Simulation summary

Calculations on NaMnO2 (space group Pmmn) (start: r²SCAN) with spin-polarised G0W0 from r2SCAN yield a margin from the conduction edge up to the lowest empty d level by G0W0 from r2SCAN of 0.00 eV. Calculations on MnO2 (space group I4/m) (start: r²SCAN) with spin-polarised G0W0 from r2SCAN yield a margin from the conduction edge up to the lowest empty d level by G0W0 from r2SCAN of 0.00 eV.